## GaN(0001) with 75% of the surface Ga atoms terminated by NH2 and 25% by NH3, after adsorption of 1.0 HCl/nm², 1.05 nm² slab cell
r²SCAN+rVV10 results
remark: a rebuilt layer, which a real surface needn't reach; the polar slab has an unscreened field
Q_Bader (mean, before modification) of surface N that ends up bonded to 1 added H: -1.67 e
mean net atomic charge (Bader) after modification, surface N with 1 added H neighbors: -1.49 e
average backbond length to Ga before the modification for surface N bound to 1 of the added H (intact backbonds only): 1.944 angstrom
mean d(N–Ga) of intact back bonds, post-modification, surface N with 1 added H: 1.947 angstrom

## clean Pd(100) surface after uptake of 3.3 Cl atoms/nm², 1.21 nm² slab cell
r²SCAN+rVV10 results
remark: its electronic state is in doubt; r2SCAN+rVV10's magnetism here may be an artefact
Q_Bader (mean, before modification) of surface Pd that ends up bonded to 1 added Cl: -0.03 e
mean net atomic charge (Bader) after modification, surface Pd with 1 added Cl neighbors: 0.08 e
mean Pd–Pd back-bond length before modification, for back bonds that stay intact, surface Pd bonded to 1 of the added Cl: 2.745 angstrom
average length of the unbroken Pd–Pd back bonds after surface modification, for surface Pd atoms with 1 added Cl attached: 2.754 angstrom

## β-Si3N4(10-10) with 4.5 NH2 and 4.5 NH per nm², after adsorbing 1.5 HF per nm², 1.32 nm² cell
r²SCAN+rVV10 results
Q_Bader (mean, before modification) of surface N that ends up bonded to 1 added H: -1.57 e
mean net atomic charge (Bader) after modification, surface N with 1 added H neighbors: -1.14 e

## clean Au(111) surface after uptake of 10.3 F atoms/nm², 0.87 nm² slab cell
r²SCAN+rVV10 results
remark: a rebuilt layer, which a real surface needn't reach
Q_Bader (mean, before modification) of surface Au that ends up bonded to 1 added F: -0.03 e
mean net atomic charge (Bader) after modification, surface Au with 1 added F neighbors: 0.25 e
mean Au–Au back-bond length before modification, for back bonds that stay intact, surface Au bonded to 1 of the added F: 2.906 angstrom
average length of the unbroken Au–Au back bonds after surface modification, for surface Au atoms with 1 added F attached: 2.927 angstrom

## initially bare rutile SnO2(110), after adsorbing 7.0 HF per nm², 1.29 nm² cell
r²SCAN+rVV10 results
remark: sensitive to the slab's thickness
Q_Bader (mean, before modification) of surface O that ends up bonded to 1 added H: -1.22 e
mean net atomic charge (Bader) after modification, surface O with 1 added H neighbors: -1.27 e
average backbond length to Sn before the modification for surface O bound to 1 of the added H (intact backbonds only): 1.978 angstrom
mean d(O–Sn) of intact back bonds, post-modification, surface O with 1 added H: 2.084 angstrom